HSE06@PBE gives MgPbO2 (P4mm) (fixed MgSnO2 cell) a calculated min. direct gap of 3.049 eV.
GGA-PBE gives SrSnF4 (P2_1) a formation enthalpy of -3.04 eV atom⁻¹.
PET-OMat-S (machine-learned potential) predicts that Cs2Pb2Cl3Br3 (P-4m2) (remark: without LO-TO splitting) has a highest optical phonon frequency at Γ of 199 cm-1.
DFT-LDA gives InAuPdSb (F-43m) a volume of 19.3 Å^3/atom.